First-principles data

| crystal | space group | case | method | result |
|---|---|---|---|---|
| rhodochrosite (MnCO3) | - | (01-12) surface, terminated by a half layer of CO over O | r2SCAN+U | outer atoms move out from slab middle (O) -0.27 Å; outer atoms move out from slab middle (C) -0.64 Å |
| CaNi2Si2 | I4/mmm | (001) surface, ending in half a plane of Ca over Si | r2SCAN | outer atoms move out from slab middle (Ca) -0.22 Å |
| triclinic Yb2(C2O4)(HPO3)2·4H2O (100) | No. 2 | terminated by OH (out of OH2) over H (out of OH2) and O | r2SCAN | outer atoms move out from slab middle (O) -0.07 Å; outer atoms move out from slab middle (H) -0.25 Å |
| cubic Sm-Tl compound SmTl3 (110) | No. 221 | terminated by a half layer of Tl over SmTl | r2SCAN | outer atoms move out from slab middle (Tl) -0.09 Å |
| orthorhombic Sc5Sb4Te (001) | No. 71 | terminated by a half layer of ScTe over Sb | r2SCAN+rVV10 | outer atoms move out from slab middle (Sc) -0.41 Å; outer atoms move out from slab middle (Te) 0.09 Å |
| Sc4NiPt2Zn | R-3m | (0001) surface, ending in half a plane of Zn over Sc | r2SCAN | outer atoms move out from slab middle (Zn) -0.19 Å |
| monoclinic BiSbTe3 (100) | No. 11 | terminated by Te over SbTe | r2SCAN+rVV10 | outer atoms move out from slab middle (Te) 0.10 Å |
| rhombohedral graphite (C) | R-3m | (0001) surface, ending in C over C | r2SCAN+rVV10 | outer atoms move out from slab middle (C) 0.00 Å |
| tetragonal bismuth indium telluride (BiIn3Te2) | No. 139 | (101) surface, terminated by a half layer of In over Te, In and Bi | r2SCAN+rVV10 | outer atoms move out from slab middle (In) -0.23 Å |
| α-Y2Si2O7 | P-1 | (001) surface, ending in O over O, O and Si | r2SCAN | outer atoms move out from slab middle (O) -0.38 Å |
| tetragonal titanium aluminum antimonide (Ti5AlSb2) | No. 140 | (100) surface, terminated by Ti over Sb | r2SCAN | outer atoms move out from slab middle (Ti) -0.36 Å |
| Pt4B | R-3m | (01-12) surface, ending in 2 Pt over Pt2B | r2SCAN | outer atoms move out from slab middle (Pt) -0.16 Å |